Calculated properties

PET-OMat-S (machine-learned potential) gives LaFe2Si (R-3m, no. 166) an E_form of -0.36 eV/atom. rVV10 predicts that zirconium incorporated on the titanium sublattice (7-fold site) in Ti5Te4 (I4/m, no. 87) (1-in-15 replacement) (remark: doubtful: it includes the strain energy of another functional's geometry) has a substitution energy of -0.15 eV. r2SCAN meta-GGA predicts that Ge substituting for Al (next to 4 Rh and 4 Ru) in Ru2Rh3CoAl6 (Fmmm) (1 in 12) has an a of 5.917 angstrom, a unit cell dimension b of 5.918 angstrom, a unit cell dimension c of 17.71 angstrom, an average of the 8 shortest interatomic distances from the doping site of 2.561 angstrom and a ΔV_atom/V_atom of 0.086 %. DFT (PBEsol) gives Ca4Pt2Pd(0001) (R-3m, no. 166) (7.9 Å slab) a surface energy σ of 0.59 J/m2. HSE06 hybrid DFT predicts that a neutral aluminum-on-antimony antisite defect (site 1 of 6) in ordered Ga0.5Al0.5Sb (Pmm2, no. 25) (24-atom cell, μi = μi(pure element)) (remark: doubtful: it includes the strain energy of another functional's geometry) has an E_form of 2.46 eV. r2SCAN+rVV10 gives ordered In0.4Ga0.6Sb(100) (I-4m2, no. 119) (6.7 Å slab) (remark: doubtful: it includes the strain energy of another functional's geometry) a surface energy σ of 0.64 J/m2. DFT (PBEsol) gives La4NiPd3Zn2 (Cm) an E_form of -0.59 eV/atom. TASK predicts that ordered Mg0.25Zn0.5Hg0.25Se0.5Te0.5 (Pm, no. 6) has a directionally averaged hole effective mass (harmonic mean) of 0.308 m_e. WC gives Pt substituting for Pd (site 4 of 4) in Sc2Pd9Te (P4/mmm) (5.56% Pt) (remark: doubtful) a DOS within ~0.4 eV of EF of 0.613 states/eV per atom. B3LYP predicts that CaCu3Ge4O12 (Im-3, no. 204) has a Poisson's ratio (Voigt–Reuss–Hill average) of 0.247, a longitudinal sound velocity vl (polycrystalline) of 8.011 km/s, a polycrystalline shear wave velocity of 4.644 km/s and a Debye temperature from elastic wave velocities of 720.6 K. HSE06 hybrid DFT gives a neutral rubidium-site vacancy (next to 2 Br, 3 Cl and 1 H) in Rb4HCl2Br (P2/m, no. 10) (cell size N_atoms = 32) a calculated largest Eg near the Fermi energy of 4.306 eV, a total spin moment ms of the cell of 1 μ_B and a maximum spin magnetic moment on a single atom of 0.412 μ_B. r2SCAN meta-GGA predicts that a neutral zirconium-site vacancy in LaZrGe (I4/mmm, no. 139) (cell size N_atoms = 30) has a mean outward relaxation of the nearest neighbours around the defect of -0.108 angstrom and a greatest distance moved by any host atom of 0.460 angstrom. HSE06 hybrid DFT predicts that Ta2VRu5(100) (Pbam, no. 55) (8.0 Å slab) (remark: doubtful: it includes the strain energy of another functional's geometry) has a surface energy σ of 3.30 J/m2. r2SCAN meta-GGA gives BaBi5 (Immm, no. 71) a mean atomic volume of 35.3 Å^3/atom. MS1 predicts that a (10-10)-oriented slab of Sc3RuPt2 (~12 Å slab cut parallel to {211} of the cubic parent structure, with Ir occupying the outermost Pt sites) has a calculated band gap of 0.00 eV. r2SCAN meta-GGA gives the (11-20) surface of Cr4InAlC2 (P-6m2) (4.3 Å film) a DOS within ~0.2 eV of EF of 0.619 states/eV per atom, a spin polarisation near the Fermi level of 20.63 % and a maximum spin magnetic moment on a single atom of 2.725 μ_B.